We ran r2SCAN+rVV10 on GaIn2As3 in Cmcm (6 GPa) and found that its mean density of states in a window of roughly ±0.4 eV centred on E_F is 0.443 states/eV per atom.